Computed values

crystal & space group & case & theory & remark & result & measured \\
\hline
rhombohedral cadmium hafnate (CdHfO₃) & R3c & - & HSE06 & - & computed band gap Eg 4.09 eV & - \\
trigonal TiMo₃C₂N₂ & P-3m1 & O_C center, with 12.5% oxygen & r2SCAN & - & a-axis length 2.893 angstrom; c-axis length 11.26 angstrom; average bond length at the dopant site (6 nearest neighbors) 2.198 angstrom; relative change in mean atomic volume -0.181 % & - \\
tetragonal titanium diantimonide (TiSb₂) & I4/mcm & (101) facet, film thickness 4.3 Å & r2SCAN & doubtful: it includes the strain energy of another functional's geometry & surface energy per unit area 0.88 J/m² & - \\
trigonal Zr₄Nb₂C₃N₃ & P-3m1 & P_C center (next to 6 Zr), with 16.7% phosphorus & PBEsol & - & a-axis length 3.237 angstrom; c-axis length 16.01 angstrom; average bond length at the dopant site (6 nearest neighbors) 2.620 angstrom; relative change in mean atomic volume 3.297 % & - \\
Zn3GaAlO6 & R3m & Mg substituting for Ga, 1 in 4 & PBEsol & - & a-axis length 3.150 angstrom; c-axis length 41.84 angstrom; average bond length at the dopant site (5 nearest neighbors) 1.970 angstrom; relative change in mean atomic volume 0.309 % & - \\
monoclinic Ti₂CN & C2/m & (010) facet, film thickness 7.5 Å & r2SCAN & - & surface energy per unit area 3.40 J/m² & - \\
wurtzite AlN & P63mc & (11-20) surface, 9.3 Å film & HSE06 & - & computed direct band gap 4.229 eV & bulk AlN (wurtzite, P63mc): band gap 6.28 eV (300 K) \\
SrPdCdGa2 & P4/nmm & (100) surface, 8.8 Å film & PBEsol & doubtful & density of electronic states g(E) within roughly 0.2 eV on either side of the Fermi level 0.446 states/eV per atom & - \\